{"compound": "KAg2VO4", "space_group": "I-42m, tetragonal", "method": "a learned potential, harmonic, on a structure that the potential relaxed and DFT didn't", "minimum optical mode frequency at Γ from a machine-learning force field (MLFF, imaginary modes negative) [cm⁻¹]": 26, "ML-potential frequency of the top Gamma-point phonon excluding the LO shift [cm⁻¹]": 800, "lowest cell-doubling zone-boundary phonon frequency (MLIP, imaginary modes shown as negative) [cm⁻¹]": 10, "frequency of the most unstable phonon mode with a machine-learned interatomic potential (negative, or 0 if all modes are stable) [cm⁻¹]": 0, "maximum phonon frequency (machine-learning potential) [cm⁻¹]": 853, "first moment of the normalised phonon DOS from a machine-learned potential [cm⁻¹]": 282}
{"compound": "Lu2RuIn", "space_group": "P4/mmm, tetragonal", "method": "r2SCAN", "cell volume per atom [Å³/atom]": 21.5}
{"compound": "distorted antiperovskite Ca3AsN", "method": "r2SCAN, without spin-orbit coupling", "conduction-band effective mass [m0]": 0.45}
{"compound": "CsNaCdO2", "space_group": "I-4m2, tetragonal", "method": "r2SCAN", "conduction-band effective mass [m0]": 0.34}
{"compound": "layered lithium chromite", "space_group": "R-3m, rhombohedral", "method": "r2SCAN+U", "magnetization M [μ_B/atom]": 0.00}
{"compound": "Cr3Si-type Ta3Si", "method": "r2SCAN", "cell volume per atom [Å³/atom]": 16.6}
{"compound": "dipotassium triselenide (K2Se3)", "space_group": "Immm, orthorhombic", "method": "r2SCAN+rVV10", "magnetization M [μ_B/atom]": 0.00}
{"compound": "Hf2O3F2", "space_group": "Pmmn", "method": "a learned potential, on a structure that the potential relaxed and DFT didn't", "mean atomic volume of the structure optimised with a machine-learned potential and not with DFT [Å³/atom]": 13.79, "ΔEf with both energy and relaxation from an ML potential instead of DFT [eV/atom]": -3.855, "ML-potential decomposition energy (negative if stable, structure relaxed by the potential and not by DFT) [meV atom⁻¹]": 102}
{"compound": "Mg4SbBr5", "space_group": "C2/m", "method": "r2SCAN+rVV10", "E_form [eV/atom]": -1.31}
{"compound": "AgCdTeI", "space_group": "Cc, monoclinic", "method": "r2SCAN+rVV10", "calculated band gap [eV]": 1.23}
{"compound": "Cd3In2Te5Cl2", "space_group": "Pmma, orthorhombic", "method": "r2SCAN+rVV10", "effective hole mass mh* along the direction of largest mass [m0]": 27.99, "vertical energy spacing from the valence band edge to the next band below [eV]": 0.01, "smallest splitting between the lowest and next conduction bands near the conduction band minimum [eV]": 0.24, "smallest separation ΔE_min to the next band for near-edge hole states [eV]": 0.00, "splitting between the spin-up and spin-down conduction band minima [eV]": 0.00, "splitting between the spin-up and spin-down valence band maxima [eV]": 0.00}
{"compound": "Ta6NbGe", "space_group": "Pmm2", "method": "r2SCAN", "transport spin polarization (negative if minority spins dominate) [%]": 0.0, "ωp,min over all directions [eV]": 2.83, "intraband plasma frequency maximised over crystal directions [eV]": 2.97, "ρλ [10⁻¹⁶ Ω m²]": 16.1, "minimum ρλ over the transport axes [10⁻¹⁶ Ω m²]": 15.3, "ρλ figure of merit along the least favorable axis [10⁻¹⁶ Ω m²]": 17.2}
{"compound": "CsLuTe2", "space_group": "R-3m, rhombohedral", "method": "r2SCAN", "ion-clamped dielectric constant": 5.88, "lowest optical phonon frequency [cm⁻¹]": 50, "maximum phonon frequency ω_max at Γ (with NAC) [cm⁻¹]": 156, "vibrational frequency of Cs with all other atoms fixed [cm⁻¹]": 57}
{"compound": "Ni4UO5", "space_group": "I4/m", "method": "r2SCAN+U", "E_form [eV/atom]": -1.39}
{"compound": "Li2BaBi2S2", "space_group": "R-3m", "method": "r2SCAN+rVV10", "E_form [eV/atom]": -1.18}
{"compound": "BaSrTaSbO6", "space_group": "R3, rhombohedral", "method": "r2SCAN+rVV10", "cell volume per atom [Å³/atom]": 16.0}